DFT results

crystal & system & method & remark & standard Gibbs energy change at 25 °C [kJ/mol] \\
\hline
the aqueous conversion of [Fe(C2HO4)(H2O)5]²⁺ (octahedral, sextet, ligand bound by 1 carboxyl O, protonated at carboxyl O) to [Fe(C2HO4)(H2O)4]²⁺ (octahedral, sextet, ligand bound by 2 carboxyl O, protonated at carboxyl O) & balanced by liquid water; ligand, in any protonation state: oxalate & ωB97M-V/SMD//B3LYP-D4 with no outer waters & not checked against measurements & -6.9 \\